Calculated properties

Crystal & Symmetry & Case & Functional & Remark & Ionization energy [eV] \\
\hline
YCuO$_3$ & Pnma, orthorhombic & (100) face, t$_{film}$ = 9.3 Å & HSE06 & - & 6.79 \\
Li$_2$InSbSe$_4$ & I$\bar{4}$m2, tetragonal & (100) face, t$_{film}$ = 8.4 Å & HSE06 & doubtful: this k-mesh is coarse for a metal & 4.88 \\
Cs3IrF6 & C2/m & (010) surface, 9.6 Å film & HSE06 & - & 4.75 \\
SrMg$_2$I$_6$ & C2/m, monoclinic & sheet, 1L & HSE06+D3 & - & 7.18 \\
Pb$_4$GeSe$_5$ & I4, tetragonal & (110) face, t$_{film}$ = 13.4 Å & PBEsol & - & 4.40 \\
MgCu$_2$GeSe$_4$ & I$\bar{4}$2m, tetragonal & (100) face, t$_{film}$ = 5.7 Å & r²SCAN+D3(BJ) & - & 5.54 \\
SrTiF6 & - & (110) film, about 9 Å thick (on the ordered crystal's own axes), with Cl for the outermost F & HSE06 & - & 6.47 \\
CsPbBiCl$_6$ & P312, trigonal & (11$\bar{2}$0) face, t$_{film}$ = 3.7 Å & PBEsol+D3(BJ) & - & 6.61 \\
SrGaAlSe4 (100) surface & P4/nbm & 11.5 Å slab & HISS & - & 7.00 \\
HgZnSSe & P222$_1$, orthorhombic & (110) face, t$_{film}$ = 16.3 Å & WC & - & 5.55 \\
BaSr$_2$CrF$_8$ & P$\bar{1}$, triclinic & (110) face, t$_{film}$ = 10.6 Å & HSE06 & - & 6.10 \\
Zn$_5$SSe$_2$Te$_2$ & Cm, monoclinic & (010) face, t$_{film}$ = 4.1 Å & r²SCAN & - & 5.91 \\